Task: estimate the HSE06@PBE result for O2Si in No. 70 (+1% equibiaxial strain in (001), other strain components zero).
Answer: calculated band gap 7.42 eV
In the lab, unstrained O2Si (phase not stated) shows a band gap of 9.0 eV (indirect).

Task: estimate the DFT-PBE result for Zn2HfSnO6 in R3 (-0.5% uniaxial strain along [0001]).
Answer: calculated band gap 2.51 eV